VNi₂Al [P4/mmm, tetragonal]
functional: LDA
remark: doubtful: it includes the strain energy of another functional's geometry
formation energy: -0.41 eV atom⁻¹

HfZrCu3 [Cmcm]
functional: PBEsol
formation energy: -0.14 eV atom⁻¹